DFT results

We ran PET-OMat-S (machine-learned potential) on tetragonal TiHfN₂ (space group P4/mmm) (+1.5% (001) biaxial strain) and found that its volume is 11 Å³ per atom. When tetragonal Ca₂Li₂AsSb (space group P4mm) is calculated with PBE, the mean electron mass is 0.58 electron masses. When monoclinic Cu₃V₄SmO₁₂ (space group C2/m) is calculated with PBE+U, the energy of formation is -2.2 eV per atom. When rhombohedral AlScN₂ (space group R-3m) is calculated with PBE, the lattice constant a is 3.047 Å, the lattice constant c is 29.78 Å, the density is 4.158 g/cm³ and the mean distance to the nearest neighbour is 2.137 Å.